Calculated properties

## α-cristobalite SiO₂(101) with 4.9 ≡Si–OH per nm² and 3.7 added HF per nm², recoil ejection of HF from the surface, kick along the outward normal to the group HF as a whole, which has no covalent bonds to the surface and whose F lies 0.45 Å below the highest atom, 1.63 nm² cell at 0 K, one trajectory after a recoil of 1.359 eV, the departing fragment being the kicked atoms with any ligands that hung on them, less any that have broken away
r²SCAN molecular dynamics results
remark: may be off, as the trajectory didn't conserve energy well
greatest force pulling the departing fragment back: 0.52 eV/Å
rise of the departing fragment at the greatest force: 2.57 Å

## a-HfO₂ with OH at 6.7 per nm², then chlorine-substituted (Cl for OH, 5.0 per nm²), recoil ejection of HfCl from the surface, E_recoil = 13.25 eV applied to HfCl as a whole along the outward surface normal, 3 Hf-O and 2 Hf-Cl surface bonds, Hf 2.36 Å below the topmost atom, 1.19 nm² cell, 0 K, single trajectory, desorbing fragment = kicked atoms and any ligands dragged along, minus those lost
r²SCAN molecular dynamics results
remark: may be off, as the trajectory didn't conserve energy well; a learned potential made the glass
greatest force pulling the departing fragment back: 7.22 eV/Å
rise of the departing fragment at the greatest force: 1.04 Å

## β-Si3N4(0001) with 6.0 NH2 and 6.0 NH per nm², then modified (NH2 replaced by Cl: 0.7 per nm²), recoil ejection of SiCl from the surface, outward-normal kick to SiCl (3× Si-N surface bonds, Si at −2.30 Å relative to the highest atom), 1.50 nm² cell area, 0 K, one trajectory, 37.37 eV recoil, fragment comprising the kicked atoms and ligands that remained bound to them, less any that dissociated
r²SCAN molecular dynamics results
greatest force pulling the departing fragment back: 9.27 eV/Å
rise of the departing fragment at the greatest force: 1.05 Å

## OH-bearing amorphous InGaZnO₄ in reconstructed form, with HF added at 3.4 per nm², recoil ejection of ZnF from the surface, 8.927 eV recoil along the outward surface normal applied to ZnF as a unit, bridging ligands included, 3 Zn-O and 1 F-Zn surface bonds, Zn 1.29 Å beneath the topmost atom, 1.16 nm² supercell, T = 0 K, single MD trajectory, fragment taken as the kicked atoms with any ligands carried along, less any that detached
r²SCAN molecular dynamics results
remark: may be off, as the trajectory didn't conserve energy well; a learned potential made the glass
greatest force pulling the departing fragment back: 3.30 eV/Å
rise of the departing fragment at the greatest force: 2.40 Å